- Mn₄Co₃Pt (space group P4/mmm): PET-OMat-S (machine-learned potential) second-order elastic constant C44 107.3 GPa, VRH Poisson's ratio 0.329, longitudinal sound speed in the polycrystalline material 5.626 km/s, polycrystalline transverse sound velocity 2.842 km/s, θ_D from elastic constants 408.4 K